Simulation summary

When the (100) facet of Ru-Cu-Al compound Ru2CuAl6 (space group C2/m) (slab thickness = 16.7 Å) is calculated with DFT-r2SCAN, the WF is 3.99 eV.

We ran DFT-r2SCAN on the (10-10) facet of AuCuSb2 (gold copper antimonide) (space group P-3m1) (slab thickness = 14.9 Å) and found that its WF is 4.51 eV.

We ran DFT-PBEsol on the (010) facet of Ta-W compound TaW (space group P2/m) (slab thickness = 6.8 Å) and found that its WF is 4.84 eV.

We ran DFT-PBE on the (110) facet of Co-Ag-Cu compound Co2AgCu (space group P4mm) (slab thickness = 5.7 Å) and found that its WF is 4.61 eV.

We ran DFT-PBEsol on the (110) facet of Cu-Sn compound CuSn4 (space group Ccce) (slab thickness = 5.6 Å) and found that its WF is 4.25 eV.

When the (001) facet of Pd-Au compound PdAu2 (space group I4/mmm) (slab thickness = 17.8 Å) is calculated with DFT-r2SCAN, the WF is 5.17 eV.

When the (001) facet of AuCd-type PtMo (slab thickness = 4.9 Å) is calculated with r2SCAN+rVV10, the WF is 5.17 eV.

We ran rev-vdW-DF2 on the (110) facet of Ta-Mo-Co compound Ta2MoCo (space group Fm-3m) (slab thickness = 8.9 Å) and found that its WF is 4.82 eV.

We ran DFT-PBEsol on the (111) facet of Cu3Au-type InSc3 (slab thickness = 10.3 Å) and found that its WF is 3.81 eV.

We ran DFT-PBEsol on the (001) facet of rock-salt scandium mononitride (space group Fm-3m) (slab thickness = 18.0 Å) and found that its WF is 3.60 eV.

We ran WC on a (10-10) slab of boron nitride (ca. 9 Å thick, outermost boron exchanged for aluminum) and found that its WF is 3.92 eV.

When the (110) facet of NbFeCoSi (niobium iron cobalt silicide) (space group F-43m) (slab thickness = 6.2 Å) is calculated with DFT-PBEsol, the WF is 4.39 eV.